First-principles data

polar orthorhombic ZrO₂ (No. 29) with 3.12% of the anions replaced by N and 1.56% of the O sites vacant to balance charge, (001) film at 0% biaxial strain, Zr32O61N2 cell; DFT-r2SCAN (remark: not checked against measurements); calculated E_gap (counting any defect levels): 3.72 eV
O-site Cl in amorphous In-Zn mixed oxide ([In]:[Zn] = 2:1), mean over sites; DD-PBE0 + transition-state theory with r²SCAN prefactors (remark: a learned potential made the glass; not checked against measurements; only 4 of 8 sites gave a value; a lower hop is often missed; one hop doesn't show how mobile it is); lg of the lowest-barrier Cl migration-hop rate in s⁻¹, charge +1, at 100 °C: -7.9; lg of the lowest-barrier Cl migration-hop rate in s⁻¹, charge +1, at 250 °C: -1.7; lg of the lowest-barrier Cl migration-hop rate in s⁻¹, charge +1, at 400 °C: 1.7
monoclinic hafnium(IV) oxide, Ba_Hf–Nb_Hf pair, charge -1, atom: O with 1 Nb at 1.87 Å, 1 Hf at 2.13 Å and 1 Ba at 2.59 Å, 1.9 Å from the defect; DFT-r2SCAN; O Bader charge q (ground state): -1.17 e; change in O Bader charge relative to the perfect crystal: 0.12 e
PtAl (space group P213), free-standing 4.88 nm thick (100) film, 40 atomic layers, both faces Al/Pt-terminated and cut 0.92 Å above the next Al/Pt layer, 300 K, current along the more conductive in-plane <100> axis, by projection on atomic spheres; DFT-r2SCAN; fraction of the ballistic conductance carried by layer 19 from the top (Al/Pt): 2.2 %; fraction of the ballistic conductance carried by layer 20 from the top (Al/Pt): 2.3 %; fraction of the ballistic conductance carried by layer 21 from the top (Al/Pt): 2.2 %; fraction of the ballistic conductance carried by layer 22 from the top (Al/Pt): 2.4 %; fraction of the ballistic conductance carried by layer 23 from the top (Al/Pt): 2.2 %; fraction of the ballistic conductance carried by layer 24 from the top (Al/Pt): 2.3 %
alpha-aluminum(III) oxide, N_O–Si_Al pair, charge -2, atom: N with 1 Si at 1.69 Å and 3 Al at 1.88 to 1.96 Å, part of the defect; DFT-r2SCAN; N Bader charge q (ground state): -2.32 e
Sc in place of one Rh atom in the top plane of the Rh(100) surface; RPBE on rescaled rev-vdW-DF2 geometries (remark: the same calculation in rev-vdW-DF2 missed its lab check on pure metals); E_sub (Sc replacing Rh, solid Sc and Rh as references): -2.48 eV; segregation energy ΔE_seg referenced to a like site 3.7 Å beneath the surface (negative values favour this site): -0.66 eV
Si-C bond oxidation of the low-k SiCOH model cluster Si(OSiH₃)₂(OH)-CH₃ by aqueous H₂O₂/F⁻, 3 further explicit waters, etchant at 1 mol/L, its parts already together, multistep oxidation; ωB97M-V/C-PCM//B3LYP-D4 (remark: this method missed its lab check; probably too high, as this functional overestimates saddles with a long O-O bond); relative free energy of the second TS (reference: separated reactants), C–O bond forming as the Si–C and O–O bonds break, with transfer of H, 25 °C: 160.1 kJ/mol
CFCCHC(CF2)O adsorbed on Al/Cu-terminated θ-CuAl2(101); optB88-vdW//rev-vdW-DF2 (remark: the same calculation in rev-vdW-DF2 missed its lab check; the surface itself rearranges); energy of formation from H₂O(g), CH₄(g), HF(g) and H₂(g): 8.02 eV
CdTe (F-43m) with Na replacing 1.56% of the Cd atoms (2.3×10²⁰ cm⁻³), periodic array of neutral dopants, at the undoped r2SCAN+rVV10 lattice, no spin-orbit coupling; DFT-r2SCAN (remark: the same calculation in HSE06 missed its lab check); shift of the absorption onset to higher energy on adding as many holes to the rigid bands of the undoped host: 0.161 eV; optical mass m_opt of the pristine host in the rigid-band approximation (RBA) at equivalent hole doping: 0.599 m₀; unscreened ħω_p (undoped host, rigid bands, same hole concentration): 0.721 eV
TiSi (space group Pnma), cleavage on the (100) plane, FeB-type structure, axes b < c < a, cut between atomic planes 0.96 Å apart, with Ti outermost on both sides; r²SCAN+rVV10 on r²SCAN geometries (remark: not checked against measurements; r2SCAN probably overstates the clean faces' magnetism); relaxed work of separation W_sep in the 1×1 surface cell (both surfaces combined): 5.42 J/m²; ideal work of separation W_sep to create two unrelaxed surfaces: 5.89 J/m²; maximum traction under rigid separation (estimated at the r2SCAN peak-traction opening): 32.2 GPa
bare GaAs(110), etch step *GaBr + HBr(g) → *GaBr-Br + H (on 1 As), where Br is shared with Ga (HBr splitting its H-Br bond; once the site has reacted with 1 HBr), 1.35 nm² cell; HSE06-D3(BJ)//r²SCAN+rVV10 (remark: not checked against measurements; a barrierless path may exist; a higher saddle may lie on the way; the molecule first splits at other atoms; the saddle covers only a later part of the step; the saddle covers only part of the step); E_a (reverse): 0.02 eV
interfacial Si dangling bond (O₂Si back-bonds) at the Si(110)/SiO₂ interface, 1.4 Å into the amorphous SiO2 from interface 1, total charge 0, reaction: Si• + NH3 → Si-NH2 + H; LC-ωPBE (remark: one path at one site in one model; the bonds that change differ from those named; the released atom ends up bonded, not free; only one step of a longer route, starting from an intermediate; not checked against measurements); E_TS − E_FS: 0.55 eV